PBEsol gives a neutral O vacancy (next to 1 V and 2 W) in W2TiVO8 [Pmm2] (24-atom cell) (remark: doubtful: the cell isn't fully relaxed) a density of states within about 0.4 eV of the Fermi level of 0.543 states/eV per atom, a spin polarisation near the Fermi level of 15.17 %, a net spin moment of the cell of 3.613 μB and a largest spin moment on one atom of 0.988 μB. TM gives a substitutional Al impurity at the Ge site (Al_{Ge}) (site 2 of 3) in Y₂Pt₃NiGe₄ [C222] (1-in-12 replacement) a density of states within about 0.4 eV of the Fermi level of 0.536 states/eV per atom. vdW-DF-cx gives TaW [R3] a density of states within about 0.4 eV of the Fermi level of 0.912 states/eV per atom. r²SCAN+SOC gives a neutral missing Hf atom (V_{Hf}) (15-fold site) in Hf₅AlSn₂ [C2/c] (32 atoms per supercell) a density of states within about 0.4 eV of the Fermi level of 0.769 states/eV per atom. r2SCAN predicts that Sr₄Ca₄MgAg₃ [P1] has a density of states within about 0.4 eV of the Fermi level of 0.848 states/eV per atom. PBEsol gives As substituting for Si in ThSi2-type YSi2 [I41/amd] (1 in 20) a density of states within about 0.4 eV of the Fermi level of 0.411 states/eV per atom. OFR2 gives Se substituting for Br in Cs2MoBr6 [Fm-3m] (1 in 24) a density of states within about 0.4 eV of the Fermi level of 0.356 states/eV per atom, a spin polarisation near the Fermi level of 99.18 %, a net spin moment of the cell of 7.006 μB and a largest spin moment on one atom of 1.722 μB. HSE12 predicts that MgCo6Zn6 [C2/m] has a density of states within about 0.4 eV of the Fermi level of 0.196 states/eV per atom, a spin polarisation near the Fermi level of 36.02 % and a largest spin moment on one atom of 1.910 μB. r²SCAN-L gives Sc₂BiO [P4/nmm] a density of states within about 0.4 eV of the Fermi level of 0.469 states/eV per atom. HISS gives Fe₂AgS₃ [Cmce] a density of states within about 0.4 eV of the Fermi level of 0.172 states/eV per atom. PBEsol predicts that Sr substituting for La (next to 6 La and 6 Sc) in La2Sc [R32] (1 in 16) has a density of states within about 0.4 eV of the Fermi level of 1.600 states/eV per atom. PBEsol predicts that Sn substituting for Al (next to 3 Ag and 9 Al) in AgAl [R-3m] (1 in 16) (remark: doubtful) has a density of states within about 0.4 eV of the Fermi level of 0.286 states/eV per atom. LDA predicts that neutral O at an interstitial site (Oᵢ) in Sc₂Pt₃Al [R3̄m] (24 atoms per supercell) has a density of states within about 0.4 eV of the Fermi level of 0.519 states/eV per atom. r²SCAN+SOC predicts that Pd substituting for Ag (next to 8 Ca) in Ca6IrAg5 [C2/m] (1 in 15) has a density of states within about 0.4 eV of the Fermi level of 0.526 states/eV per atom. BLYP predicts that a substitutional K impurity at the Ba site (K_{Ba}) in Ba₂PdO₂F₂ [I4/mmm] (1-in-10 replacement) has a density of states within about 0.4 eV of the Fermi level of 0.482 states/eV per atom. PBEsol gives ZrIrCoZn [F-43m] a density of states within about 0.4 eV of the Fermi level of 0.414 states/eV per atom. PBEsol gives a neutral In antisite on the Sb site (In_{Sb}) in CoNiInSb [Pmma] (32 atoms per supercell) a density of states within about 0.4 eV of the Fermi level of 0.702 states/eV per atom, a spin polarisation near the Fermi level of -28.61 %, a net spin moment of the cell of 5.316 μB and a largest spin moment on one atom of 0.899 μB. PBEsol predicts that a substitutional In impurity at the Al site (In_{Al}) (next to 12 Ti) in Ti₈Al₃ [C2/m] (1-in-9 replacement) has a density of states within about 0.4 eV of the Fermi level of 1.072 states/eV per atom. r²SCAN+SOC gives Ni₃InSn₅ [P6/mmm] a density of states within about 0.4 eV of the Fermi level of 0.565 states/eV per atom. r2SCAN predicts that HfZr3NbN5 [I4mm] has a density of states within about 0.4 eV of the Fermi level of 0.344 states/eV per atom. PBEsol predicts that In substituting for Ga in Mg2Ga2Al3 [C2/m] (1 in 8) has a density of states within about 0.4 eV of the Fermi level of 0.313 states/eV per atom. r²SCAN+SOC gives a substitutional Bi impurity at the Ru site (Bi_{Ru}) (site 1 of 2) in 9R-BaRuO₃ (1-in-6 replacement) a density of states within about 0.4 eV of the Fermi level of 0.548 states/eV per atom. HSE03 gives RaAs3 [C2/m] a density of states within about 0.4 eV of the Fermi level of 0.061 states/eV per atom. HSE06 predicts that a neutral missing Ti atom (Va_{Ti}) (site 1 of 2) in Ti₄V₃C₂N₅ [P1̄] (28 atoms per supercell) has a density of states within about 0.4 eV of the Fermi level of 0.268 states/eV per atom. HSE06 predicts that GdCo₂Si₂ [I4/mmm] has a density of states within about 0.4 eV of the Fermi level of 0.242 states/eV per atom and a largest spin moment on one atom of 7.141 μB. PBEsol gives a substitutional Sn impurity at the Sb site (Sn_{Sb}) in La₆RhSb₂ [P31m] (1-in-6 replacement) a density of states within about 0.4 eV of the Fermi level of 1.194 states/eV per atom. rMS-RPBEl predicts that Pt₅SiBi [P4/mmm] (remark: doubtful: the average over energy may be far from the value at the Fermi level itself, and can even change the other way) has a density of states within about 0.4 eV of the Fermi level of 0.445 states/eV per atom. HSE06 gives CoPdSi [P4/nmm] a density of states within about 0.4 eV of the Fermi level of 0.397 states/eV per atom. PBEsol gives a neutral Pd vacancy in Fe3PtPd2 [Pmmm] (36-atom cell) a density of states within about 0.4 eV of the Fermi level of 0.799 states/eV per atom, a spin polarisation near the Fermi level of -50.65 %, a net spin moment of the cell of 58.64 μB and a largest spin moment on one atom of 3.019 μB. r²SCAN+SOC gives a substitutional S impurity at the Se site (S_{Se}) in Pd₂Se₃ [R3̄c] (1-in-24 replacement) a density of states within about 0.4 eV of the Fermi level of 0.512 states/eV per atom. HSE06 predicts that a neutral missing Pt atom (V_{Pt}) in CaPt₃B [P3̄1m] (30 atoms per supercell) has a density of states within about 0.4 eV of the Fermi level of 0.245 states/eV per atom. HSE06 predicts that a substitutional Bi impurity at the Sn site (Bi_{Sn}) in SnSbAs₂ [R3m] (1-in-7 replacement) has a density of states within about 0.4 eV of the Fermi level of 0.339 states/eV per atom.